According to r²SCAN, CaLaGe$_3$ (space group Fmmm, no. 69) has a density of 5.08 g/cm³, an energy above competing phases of 18 meV/atom, a cohesive energy of 4.28 eV/atom and a states at Fermi level of 0.16 per eV per atom.
According to r²SCAN, strontium magnesium niobate (space group P-3m1, no. 164) has a density of 5.32 g/cm³, an energy above competing phases of 11 meV/atom and a cohesive energy of 6.23 eV/atom. Experimentally, it has a density of 5.378 g/cm³ (hexagonal perovskite, ceramic, X-ray density).
At the r²SCAN level, CeV$_2$O$_5$ (space group Cmcm, no. 63) shows a density of 5.97 g/cm³, an energy above competing phases of 45 meV/atom and a cohesive energy of 6.46 eV/atom.
At the r2SCAN+rVV10 level, Sc$_4$TeS$_2$ (space group Cmcm, no. 63) shows a density of 4.37 g/cm³, an energy above competing phases of 26 meV/atom, a cohesive energy of 5.26 eV/atom and a states at Fermi level of 0.58 per eV per atom.
At the r²SCAN level, Zr$_2$AlN (space group Cmcm, no. 63) shows a density of 5.84 g/cm³, an energy above competing phases of 53 meV/atom, a cohesive energy of 6.14 eV/atom and a states at Fermi level of 0.37 per eV per atom.
According to r²SCAN, half-Heusler LuNiSb has a density of 9.75 g/cm³, an energy above competing phases of -138 meV/atom and a cohesive energy of 4.77 eV/atom.
According to r2SCAN+rVV10, stannous oxide (space group Pca2$_1$, no. 29) has a density of 5.88 g/cm³, an energy above competing phases of 59 meV/atom and a cohesive energy of 4.56 eV/atom. In the lab, SnO (P4/nmm) shows a density of 6.45 g/cm³ (given as specific gravity) and a cohesive energy of 4.32 eV per atom (heats of formation).
According to r²SCAN, B20-type rhodium monogermanide has a density of 9.88 g/cm³, an energy above competing phases of 66 meV/atom, a cohesive energy of 5.15 eV/atom and a states at Fermi level of 0.15 per eV per atom. Measurements on RhGe (orthorhombic, Pnma) find a density of 9.7 g/cm³.
According to r2SCAN+rVV10, YCuTe$_2$ (space group P3m1, no. 156) has a density of 6.10 g/cm³ and a cohesive energy of 4.42 eV/atom.
At the r2SCAN+U level, Cu$_2$MoO$_5$ (space group C2/m, no. 12) shows a density of 4.69 g/cm³ and an energy above competing phases of 28 meV/atom.
At the r2SCAN+rVV10 level, SrSn$_2$O$_3$ (space group P2$_1$/c, no. 14) shows a density of 5.22 g/cm³, an energy above competing phases of 110 meV/atom and a cohesive energy of 4.90 eV/atom.
At the r²SCAN level, trirutile Ta$_2$VO$_6$ shows a density of 8.15 g/cm³, an energy above competing phases of -46 meV/atom and a cohesive energy of 7.15 eV/atom.
At the r²SCAN level, KAu3Sn3 (space group Pmmn) shows a density of 9.62 g/cm³, an energy above competing phases of -9 meV/atom, a cohesive energy of 3.26 eV/atom and a states at Fermi level of 0.35 per eV per atom.
According to r²SCAN, InAl$_2$F$_9$ (space group P-3c1, no. 165) has a density of 3.98 g/cm³, an energy above competing phases of 11 meV/atom and a cohesive energy of 4.96 eV/atom.
According to PBEsol, ScZr$_3$ (space group Pm-3m, no. 221) has a density of 5.94 g/cm³, an energy above competing phases of 50 meV/atom and a states at Fermi level of 1.42 per eV per atom.
According to r²SCAN, ilmenite-type sodium niobium oxide has a density of 4.25 g/cm³, an energy above competing phases of -49 meV/atom and a cohesive energy of 5.95 eV/atom. Measurements on NaNbO3 (lueshite, Pbcm) find a density of 4.44 g/cm³.
According to rev-vdW-DF2, chalcopyrite CaGeN$_2$ has a density of 4.43 g/cm³ and an energy above competing phases of -131 meV/atom.
According to r²SCAN, Hf2Ta2Rh (space group I4/mmm) has a density of 14.91 g/cm³, an energy above competing phases of 18 meV/atom, a cohesive energy of 7.19 eV/atom and a states at Fermi level of 0.93 per eV per atom.
At the r2SCAN+rVV10 level, 2H-WS2 (space group P63/mmc) shows a density of 7.58 g/cm³, an energy above competing phases of -919 meV/atom and a cohesive energy of 5.75 eV/atom. When it is measured, the density is 7.5 g/cm³ (tungstenite, hexagonal, 283 K) and the cohesive energy is 5.78 eV per atom.
According to r²SCAN, SrCaPd (space group P2$_1$/c, no. 14) has a density of 4.08 g/cm³, an energy above competing phases of 25 meV/atom, a cohesive energy of 3.14 eV/atom and a states at Fermi level of 0.48 per eV per atom.
At the r2SCAN+rVV10 level, IGZO (space group R3m, no. 160) shows a density of 6.45 g/cm³, an energy above competing phases of 24 meV/atom and a cohesive energy of 4.61 eV/atom. Measurements on ZnInGaO4 (amorphous) find a density of 5.9 g/cm³ (film, X-ray reflectivity).
According to r²SCAN, TiIn$_3$ (space group I4/mmm, no. 139) has a density of 7.75 g/cm³, an energy above competing phases of 91 meV/atom, a cohesive energy of 3.10 eV/atom and a states at Fermi level of 0.45 per eV per atom.
At the r²SCAN level, Mg$_2$ZrIn$_3$ (space group Cmmm, no. 65) shows a density of 6.18 g/cm³, an energy above competing phases of 8 meV/atom, a cohesive energy of 3.00 eV/atom and a states at Fermi level of 0.31 per eV per atom.
At the r²SCAN level, ordered Hf$_{0.8}$Zr$_{0.2}$C (space group I4/m, no. 87) shows a density of 11.40 g/cm³, an energy above competing phases of 3 meV/atom, a cohesive energy of 7.99 eV/atom and a states at Fermi level of 0.12 per eV per atom.